According to r2SCAN+U with independent particles and HSE06's gap, at long wavelengths, VWO4 [P-1] (gap: HSE06, wavelength: 589, thickness: 500) has a static refractive index in the independent-particle approximation of 2.60 and a long-wavelength birefringence in the independent-particle approximation of 0.226.